First-principles data

* isolated slab with 8 metal-atom layers built from bulk P42/nmc Hf0.5Zr0.5O2 in the (100) orientation, Miller indices referred to a 3.6 × 3.6 × 5.2 Å cell, alternating Hf and Zr planes, 1 H2O adsorbed per 37 Å² cell on each surface: r²SCAN+rVV10 (remark: this method missed its lab check; it may have no barrier to the lower form; rough, as the bare film leaves this phase; only metastable) binding energy per adsorbed H2O relative to the pristine film (negative for favorable binding) -1.627 eV
* isolated slab with 8 metal-atom layers built from bulk ferroelectric Pca21 ZrO2 in the (011) orientation, polarization along c, HCl adsorbed on both sides, 1 per side per 38 Å² surface cell: PBEsol on r²SCAN+rVV10 geometries (remark: not checked against measurements; includes the effect of the field from its faces' net charge; it may have no barrier to the lower form; rough, as the bare film leaves this phase; only metastable) binding energy per adsorbed HCl relative to the pristine film (negative for favorable binding) -1.188 eV
* isolated slab with 8 metal-atom layers built from bulk ferroelectric Pca21 HfO2 in the (101) orientation, polar c axis, -1.5% in-plane biaxial strain, 1 OH⁻ on the P+ face and 1 H⁺ on the P− face per 35 Å²: r²SCAN on r²SCAN+rVV10 geometries (remark: not checked against measurements; rough, as the bare film leaves this phase) total-energy change per pair of compensating surface charges, relative to the bare film, with H2O consumed (negative if favored) -3.076 eV
* freestanding GaN thin film with (0001) orientation and 2 cation layers derived from the wurtzite structure (P63mc), 2×2 cell (35 Å²), adsorbed ion pairs at 3 per cell, F⁻ on the positive face, H⁺ on the negative face: HSE06 on r²SCAN+rVV10 geometries (remark: not checked against measurements; rough, as the bare film leaves this phase) total-energy change per pair of compensating surface charges, relative to the bare film, with HF consumed (negative if favored) -1.569 eV
* a free-standing (0001) film of 6 cation layers cut from wurtzite (P63mc) ZnO, 2×2 cell, with 2 × (Cl⁻ added on the positive face and H⁺ added on the negative face) per 36 Å² cell: r²SCAN+rVV10 (remark: not checked against measurements; rough, as the bare film leaves this phase) total-energy change per pair of compensating surface charges, relative to the bare film, with HCl consumed (negative if favored) -3.605 eV